Calculated properties

Formula; Symmetry; Method; Result
Pd7InAs2; I4/mmm; r²SCAN; "reflectance at 450 nm 53 %; reflectance at 550 nm 59 %; reflectance at 633 nm 63 %; reflectance at 650 nm 64 %"
Dy4Sb3; I-43d; r2SCAN+rVV10; "abs. cross section per particle volume (small sphere in water, 400–700 nm) 15 μm²/μm³; abs. cross section per particle volume (small sphere in water, 700–1350 nm) 9.2 μm²/μm³"
YFeF6; R-3; r2SCAN+U; formation energy from the elements -3.51 eV per atom
Ba2YAg3Bi4; P-4m2; r2SCAN+rVV10; "number of 5p electrons per barium atom in filled states 6.0; Ba 5p-band center vs. EF (occupied states) -14.66 eV; number of 4d electrons per yttrium atom in filled states 2.1; Y 4d-band center vs. EF (occupied states) -2.58 eV; number of 4d electrons per silver atom in filled states 9.8; Ag 4d-band center vs. EF (occupied states) -5.34 eV"